* interstitial Sr atom in porous organosilicate glass (SiCOH) with two methyls per three Si atoms, charge state +2, averaged over the lowest-energy site in each cell: r2SCAN meta-GGA (remark: this method missed its lab check; the glass is a bond-switching model) nearest-neighbour distance from Sr 2.55 Å